Calculated properties

According to ωB97X-D3(BJ), gaseous FeCpH⁻ (quartet, anion of: (cyclopentadienyl)hydridoiron) has a Hirshfeld charge on the Fe atom of -0.17 e, a Hirshfeld charge on the cyclopentadienyl ligand of -0.57 e, a Hirshfeld charge on the lone H on the central Fe of -0.25 e, a Hirshfeld spin population on the Fe atom of 2.91, a Hirshfeld spin population on the cyclopentadienyl ligand of 0.08 and a Hirshfeld spin population on the lone H on the central Fe of 0.02.
According to ωB97X-D3(BJ), gaseous Fe(PF3)3⁻ (quartet, anion of: tris(trifluorophosphine)iron) (remark: a ground state's spin is unsure) has a Hirshfeld charge on the Fe atom of -0.35 e, a Hirshfeld charge on each trifluorophosphine ligand of -0.22 e, a Hirshfeld spin population on the Fe atom of 2.63 and a Hirshfeld spin population on each trifluorophosphine ligand of 0.12.
According to ωB97X-D3(BJ), gaseous FeI2 (name: iron diiodide) has a Hirshfeld charge on the Fe atom of 0.39 e, a Hirshfeld charge on each I atom of -0.19 e, a Hirshfeld spin population on the Fe atom of 3.72 and a Hirshfeld spin population on each I atom of 0.14.
At the ωB97X-D3(BJ) level, gaseous FeOBr⁻ (quintet, anion of: bromooxoiron) shows a Hirshfeld charge on the Fe atom of 0.10 e, a Hirshfeld charge on the O atom of -0.64 e, a Hirshfeld charge on the Br atom of -0.47 e, a Hirshfeld spin population on the Fe atom of 3.54, a Hirshfeld spin population on the O atom of 0.37 and a Hirshfeld spin population on the Br atom of 0.08.
According to ωB97X-D3(BJ), gaseous Fe(C4H6)(CO)⁺ (quartet, cation of: (butadiene)(carbonyl)iron) has a Hirshfeld charge on the Fe atom of 0.37 e, a Hirshfeld charge on the butadiene ligand of 0.44 e, a Hirshfeld charge on the carbonyl ligand of 0.19 e, a Hirshfeld spin population on the Fe atom of 2.95, a Hirshfeld spin population on the butadiene ligand of 0.04 and a Hirshfeld spin population on the carbonyl ligand of 0.01.
According to ωB97X-D3(BJ), gaseous FeBr(CO)2 (name: bromodicarbonyliron) (remark: a ground state's spin is unsure) has a Hirshfeld charge on the Fe atom of 0.18 e, a Hirshfeld charge on the Br atom of -0.31 e, a Hirshfeld charge on each carbonyl ligand of 0.06 e, a Hirshfeld spin population on the Fe atom of 2.91, a Hirshfeld spin population on the Br atom of 0.12 and a Hirshfeld spin population on each carbonyl ligand of -0.01.
At the ωB97X-D3(BJ) level, gaseous Fe(O2CH)2⁺ (sextet, cation of: bis(formato)iron) shows a Hirshfeld charge on the Fe atom of 0.91 e, a Hirshfeld charge on each formato ligand of 0.05 e, a Hirshfeld spin population on the Fe atom of 4.19 and a Hirshfeld spin population on each formato ligand of 0.41.
According to ωB97X-D3(BJ), gaseous Fe(OAc)2⁺ (sextet, cation of: bis(acetato)iron) has a Hirshfeld charge on the Fe atom of 0.85 e, a Hirshfeld charge on each acetato ligand of 0.08 e, a Hirshfeld spin population on the Fe atom of 4.18 and a Hirshfeld spin population on each acetato ligand of 0.41.
At the ωB97X-D3(BJ) level, gaseous Fe(iPr-amd)⁻ (quintet, anion of: (N,N'-diisopropylacetamidinato)iron) shows a Hirshfeld charge on the Fe atom of -0.41 e, a Hirshfeld charge on the N,N'-diisopropylacetamidinato ligand of -0.59 e, a Hirshfeld spin population on the Fe atom of 3.87 and a Hirshfeld spin population on the N,N'-diisopropylacetamidinato ligand of 0.13.
At the ωB97X-D3(BJ) level, gaseous Fe(CO)⁻ (quartet, anion of: carbonyliron) shows a Hirshfeld charge on the Fe atom of -0.60 e, a Hirshfeld charge on the carbonyl ligand of -0.40 e, a Hirshfeld spin population on the Fe atom of 3.46 and a Hirshfeld spin population on the carbonyl ligand of -0.46.